SiO2/4H-SiC(11-20) interface with one nearby Si atom replaced by C, 2.3 Å inside the 4H-SiC as measured from interface 1, site with 4 bonds to C
functional: HSE06
remark: one site in one model; this method missed its lab check
isotropic C-13 hyperfine coupling of the atom with the most spin (charge state +1): 80.1 MHz